Simulation summary

orthorhombic GaAl2B2N5 in #44 by PBEsol → volume 8.6 Å^3/atom